Computed values

| Formula | Case | Method | Remark | Result |
|---|---|---|---|---|
| substitutional In at the Si site 2.6 Å below the Si/Ti-terminated Ti5Si3(0001) surface | - | BEEF-vdW on rescaled rev-vdW-DF2 geometries | the same calculation in rev-vdW-DF2 missed its lab check on pure metals; reference state: run without spin, though it may be magnetic | segregation energy E_seg with respect to the same type of site at a depth of 5.1 Å (negative if this site is favoured) -0.08 eV |
| uptake of one C6H15NO3 molecule by [Ti(OH)4(H2O)2](aq) to produce [Ti(C6H13NO3)(OH)2](aq) with loss of 4 H2O | ligand, in any protonation state: triethanolamine | PBE0-D3(BJ)/SMD//B3LYP-D4 with no outer waters | not checked against measurements, and ωB97M-V/SMD's mean absolute error on binding constants is 9.3 log units | log K at 25 °C 15.2 |
| reaction in which the OH⁻ anion, accompanied by the N(CH3)4⁺ cation, splits the Si–C bond of Si(OSiH3)(OH)2–CH3 (a cluster model of a low-permittivity organosilicate) in water | microsolvated by 3 additional H2O, c(preassociated etchant) = 1 mol/L, associative path | ωB97M-V/SMD//B3LYP-D4 | this method missed its lab check | relative electronic energy of the pre-reactive complex (separated reactants set to zero) -84.7 kJ mol⁻¹; electronic energy of TS1 (Si–O bond formation) relative to the isolated reactants -28.8 kJ mol⁻¹; ΔE_elec of the intermediate (adduct) vs. separated reactants -55.4 kJ mol⁻¹; electronic energy of the second transition state (Si–C bond breaking with hydrogen transfer) with respect to the isolated reactants 53.3 kJ mol⁻¹; electronic energy of the exit-channel complex relative to the separated-reactant asymptote -169.6 kJ mol⁻¹ |
| decomposition of AlH(CH3)2* to Al(CH3)2* + H* over Al/Ni-terminated NiAl(110) in the presence of preadsorbed atomic chlorine (7.5 atoms/nm²) | slab area 0.94 × 10⁻¹⁴ cm² per cell | harmonic transition-state theory on r2SCAN+rVV10//rev-vdW-DF2 | the same calculation in rev-vdW-DF2 missed its lab check on clean surfaces' barriers; the saddle has no imaginary mode on a rigid slab; the saddle is mainly another motion than the bond's breaking | log₁₀ of the reaction probability per gas-surface collision at 300 °C, without blocking by the layer 0.0 |